Calculated properties

Co₃PdSb₁₂ (R3̄, rhombohedral)
functional: r2SCAN
N(EF) including spin-orbit coupling: 0.28 per eV per atom

PdPt₄B (C2/c, monoclinic)
functional: r2SCAN
N(EF) including spin-orbit coupling: 0.68 per eV per atom

La₃Pt₂In₃ (P6̄2m, hexagonal)
functional: r2SCAN
N(EF) including spin-orbit coupling: 0.66 per eV per atom

Ag₂FeSn₃Se₈ (R3̄m, rhombohedral)
functional: r2SCAN
N(EF) including spin-orbit coupling: 0.28 per eV per atom

Y₂Ta₂GeSi (P4mm, tetragonal)
functional: r2SCAN
N(EF) including spin-orbit coupling: 0.32 per eV per atom

Np₃Rh₄P₄ (Immm, orthorhombic)
functional: r2SCAN
N(EF) including spin-orbit coupling: 0.64 per eV per atom

Hf₂PTe (P6₃/mmc, hexagonal)
functional: r2SCAN
N(EF) including spin-orbit coupling: 0.34 per eV per atom

Ag₂PoSe₃ (C2/c, monoclinic)
functional: r2SCAN+rVV10
N(EF) including spin-orbit coupling: 0.18 per eV per atom